| compound | space group | theory | remark | highest phonon wavenumber at q = 0 (without LO–TO splitting) [cm-1] |
|---|---|---|---|---|
| PdFe | R-3m | EAM (force field) | without LO-TO splitting | 245 |
| Cd5SSe2Te2 | R3m | Stillinger-Weber (force field) | without LO-TO splitting | 345 |
| NiPdCo | P3m1 | EAM (force field) | without LO-TO splitting | 263 |
| WMo3N4 | P-6m2 | MACE-MPA-0 (machine-learned potential) | without LO-TO splitting | 621 |
| Mo2Nb | P-3m1 | DFT (PBEsol) | without LO-TO splitting | 217 |
| Mo3W2Ta | Cmm2 | MACE-MPA-0 (machine-learned potential) | without LO-TO splitting | 232 |
| GaFeMnAs | P2_1 | SevenNet-0 (machine-learned potential) | without LO-TO splitting | 278 |
| AlCuCo | P3m1 | EAM (force field) | doubtful: it relaxed to a cell whose proportions differ from the given one's by over 8%; without LO-TO splitting | 262 |
| Pb4Pt | Ccce | DFT (PBEsol) | without LO-TO splitting | 119 |
| Ti2HfN3 | P-3m1 | PET-MAD-S 1.6 (machine-learned potential) | without LO-TO splitting | 557 |
| K5Cl3Br2 | C2/m | DFT (PBE) | without LO-TO splitting | 147 |
| Hg2MgLi4Ge | R3m | DFT (PBEsol) | without LO-TO splitting | 362 |
| WGeSi | Cmcm | PET-OMat-S (machine-learned potential) | without LO-TO splitting | 360 |
| CdPbTe2 | R-3m | DFT (PBE) | without LO-TO splitting | 107 |
| Al2Cd | Immm | DFT (PBEsol) | without LO-TO splitting | 245 |
| CuPtCo | P3m1 | SevenNet-l3i5 (machine-learned potential) | without LO-TO splitting | 299 |